Within r2SCAN, AsIn (space group F4̄3m) (under uniaxial compression along [100], all other stress components relaxed) is found to have a transverse strain ε_⊥ orthogonal to [010] and the load under an applied compressive strain of 0.8% of 0.3 %, a transverse strain ε_⊥ orthogonal to [010] and the load under an applied compressive strain of 2% of 0.7 %, a transverse strain ε_⊥ orthogonal to [010] and the load under an applied compressive strain of 4% of 1.5 %, a transverse strain ε_⊥ orthogonal to [010] and the load under an applied compressive strain of 6% of 2.3 %, a transverse strain ε_⊥ orthogonal to [010] and the load under an applied compressive strain of 8% of 3.1 % and a transverse strain ε_⊥ orthogonal to [010] and the load under an applied compressive strain of 10% of 3.9 %.

Within r2SCAN, CdS (space group F-43m) (in tension along [100], other stresses relaxed) (remark: past the first instability in r2SCAN) is found to have an ε_trans (⊥ load, ⊥ [010]) at ε_axial = +25% of -8.8 %, an ε_trans (⊥ load, ⊥ [010]) at ε_axial = +27.5% of -9.3 %, an ε_trans (⊥ load, ⊥ [010]) at ε_axial = +30% of -9.9 %, an ε_trans (⊥ load, ⊥ [010]) at ε_axial = +32.5% of -10.3 %, an ε_trans (⊥ load, ⊥ [010]) at ε_axial = +35% of -10.7 % and an ε_trans (⊥ load, ⊥ [010]) at ε_axial = +37.5% of -11.1 %.

Sn (space group I4₁/amd) (white-tin structure type, loaded in tension along [110], other stresses relaxed) was studied in r2SCAN, where its transverse strain ε_[001] under an applied tensile strain of 15% equals -2.9 %.

A periodically ordered alloy containing 1 Nb_Mo per 16 Mo lattice sites in Mo (space group Im3̄m) (neutral Mo₁₅Nb supercell, space group Pm-3m, uniaxial tension along [100], transverse stresses relaxed) was studied in r2SCAN, where its ε_trans (⊥ load, ⊥ [010]) at ε_axial = +1% equals -0.3 %, its ε_trans (⊥ load, ⊥ [010]) at ε_axial = +2.5% equals -0.6 %, its ε_trans (⊥ load, ⊥ [010]) at ε_axial = +5% equals -1.2 %, its ε_trans (⊥ load, ⊥ [010]) at ε_axial = +7.5% equals -1.8 %, its ε_trans (⊥ load, ⊥ [010]) at ε_axial = +10% equals -2.4 % and its ε_trans (⊥ load, ⊥ [010]) at ε_axial = +12.5% equals -3.2 %.

AsB (space group F4̄3m) (under uniaxial compression along [100], all other stress components relaxed) was studied in r2SCAN, where its transverse strain ε_⊥ orthogonal to [010] and the load under an applied compressive strain of 0.8% equals 0.2 %, its transverse strain ε_⊥ orthogonal to [010] and the load under an applied compressive strain of 2% equals 0.4 %, its transverse strain ε_⊥ orthogonal to [010] and the load under an applied compressive strain of 4% equals 0.9 %, its transverse strain ε_⊥ orthogonal to [010] and the load under an applied compressive strain of 6% equals 1.4 %, its transverse strain ε_⊥ orthogonal to [010] and the load under an applied compressive strain of 8% equals 2.0 % and its transverse strain ε_⊥ orthogonal to [010] and the load under an applied compressive strain of 10% equals 2.6 %.

Within r2SCAN, an ordered alloy with Mn on 1 of 8 In sites in InP (space group F-43m) (neutral In7MnP8 cell of symmetry F-43m, in tension along [111], other stresses relaxed) is found to have a transverse strain ε_[11̄0] under an applied tensile strain of 1% of -0.3 %, a transverse strain ε_[11̄0] under an applied tensile strain of 2.5% of -0.6 %, a transverse strain ε_[11̄0] under an applied tensile strain of 5% of -1.2 %, a transverse strain ε_[11̄0] under an applied tensile strain of 7.5% of -1.8 %, a transverse strain ε_[11̄0] under an applied tensile strain of 10% of -2.2 % and a transverse strain ε_[11̄0] under an applied tensile strain of 12.5% of -2.5 %.